DFT results

According to SevenNet-0 (machine-learned potential), NiZn2O4 (space group Imma, No. 74) (-2.25% equibiaxial strain in (010), other strain components zero) has a strain energy per atom of 11.15 meV per atom and an average in-plane stress (tensile positive) of -7.883 GPa. According to BEEF-vdW, In3GaAsSb3 (space group R3m, No. 160) (+0.8% (10-10) biaxial strain) has a strain energy per atom of 0.908 meV per atom and an average in-plane stress (tensile positive) of 0.556 GPa. According to r2SCAN+rVV10, graphite (C) (space group P63/mmc) (+1.5% uniaxial strain along [1-100]) has a strain energy per atom of 6.311 meV per atom and a longitudinal stress in uniaxial tension (+) or compression (−) of 15.65 GPa. According to r²SCAN, AgInGa5 (space group P4/mmm) (+2.4% biaxial strain in the (110) plane) (remark: doubtful) has a strain energy per atom of -1.024 meV per atom. According to GGA-PBEsol, SiGe4 (space group R-3m) (-1% biaxial strain in the (11-20) plane) has a strain energy per atom of 2.558 meV per atom and an average in-plane stress (tensile positive) of -1.734 GPa. At the GGA-PBEsol level, GeSi5 (space group P3m1, No. 156) (-1.2% axial strain in the [11-20] direction) shows a strain energy per atom of 1.547 meV per atom and a longitudinal stress in uniaxial tension (+) or compression (−) of -2.002 GPa. According to SevenNet-l3i5 (machine-learned potential), Cd4HgTe2Se3 (space group Cm, No. 8) (-1.5% (100) biaxial strain) has a strain energy per atom of 2.842 meV per atom and an average in-plane stress (tensile positive) of -0.939 GPa. According to GFN1-xTB (tight binding), Mo2SSe3 (space group P3m1, No. 156) (-3% (0001) biaxial strain) (remark: doubtful: it relaxed to a cell whose proportions differ from the given one's by over 8%) has a strain energy per atom of 18.82 meV per atom and an average in-plane stress (tensile positive) of -5.354 GPa. At the PET-OMAD-S (machine-learned potential) level, Sc6TeSe (space group Amm2, No. 38) (+3% equibiaxial strain in (001), other strain components zero) shows a strain energy per atom of 18.30 meV per atom and an average in-plane stress (tensile positive) of 4.228 GPa. According to r2SCAN+rVV10, C5FeO5 (space group C2/c, No. 15) (-2% (001) biaxial strain) has a strain energy per atom of 0.768 meV per atom and an average in-plane stress (tensile positive) of -0.448 GPa. According to GFN1-xTB (tight binding), a freestanding sheet of TiSSe (+4% in-plane uniaxial strain perpendicular to the shortest lattice vector, other dimensions fixed) has a strain energy per atom of 6.990 meV per atom and a uniaxial membrane stress (negative in compression) of 1.658 N/m. According to GGA-PBEsol, SrCuInS3 (space group Cmcm) (-1.5% uniaxial strain along [001], other dimensions held) has a strain energy per atom of 1.484 meV per atom and a longitudinal stress in uniaxial tension (+) or compression (−) of -1.443 GPa. According to PET-MAD-S 1.6 (machine-learned potential), HfNbTaTiC4 (space group P-1) (-1.6% biaxial strain in the (100) plane) has a strain energy per atom of 8.772 meV per atom and an average in-plane stress (tensile positive) of -8.010 GPa. At the GFN1-xTB (tight binding) level, Ga3AlAs3Sb (space group R3m, No. 160) (+2.4% equibiaxial strain in (0001), other strain components zero) shows a strain energy per atom of 11.29 meV per atom and an average in-plane stress (tensile positive) of 2.887 GPa. According to SG4, Sc4As2Se3 (space group C2/m, No. 12) (+1.5% axial strain in the [010] direction) has a strain energy per atom of 1.363 meV per atom and a longitudinal stress in uniaxial tension (+) or compression (−) of 1.386 GPa. At the PET-MAD-S 1.6 (machine-learned potential) level, fcc platinum (-2.4% axial strain in the [001] direction) shows a strain energy per atom of 1.144 meV per atom and a longitudinal stress in uniaxial tension (+) or compression (−) of -0.972 GPa.